Task: estimate the transition-state theory on optB88-vdW//r²SCAN+rVV10 result for the reaction Mo(PhEt)(PhEt·H)* + H2 → Mo(PhEt·H)(H2)* + PhEt (with the co-reactant's H-H bond parted) on amorphous SiO2 with 4.1 OH per nm², carrying the product of O-H* + Mo(PhEt)2 → O-Mo(PhEt)(PhEt·H)* (surface cell area 1.45 nm², p = 10 Pa) (remark: not checked against measurements; a lower path may exist; a structure isn't fully relaxed; one patch of a glass that a learned potential made; the adsorbed product is no minimum; the precursor's own reaction is doubtful; the slab has a lower form; with estimated vibrations).
Answer: log10 of net reaction events per site per second at 150 °C, disregarding competing reactions -20.4, log10 of net reaction events per site per second at 250 °C, disregarding competing reactions -15.0, log10 of net reaction events per site per second at 350 °C, disregarding competing reactions -11.4 and log10 of net reaction events per site per second at 450 °C, disregarding competing reactions -8.8